DFT results

* GeSiO4 (Cmmm), -1% biaxial strain in the (001) plane: PET-OMat-S (machine-learned potential) lowest optical phonon at the zone centre (negative if imaginary) 161.6 cm⁻¹